Computed values

rev-vdW-DF2//r2SCAN+rVV10 gives the reaction [C2H3O2]* + HfCp2Me2 → Me* + [C2H3O2]Hf(C5H5)2Me (HfCp2Me2 = bis(cyclopentadienyl)dimethylhafnium) at a full inhibitor layer of acetic acid (bound by AcOH + OH* → C2H3O2* + H2O; 3.4 per nm²), less one molecule per cell, on amorphous SiO2 with 4.1 OH per nm² (1.45 nm² cell) (remark: not checked against measurements; from a constrained structure, not a true saddle; one patch of a glass that a learned potential made; the slab has a lower form; the true top may be higher) a ΔETS (vs. separated reactants) of 1.07 eV and a reaction barrier from the adsorbed state of 1.77 eV.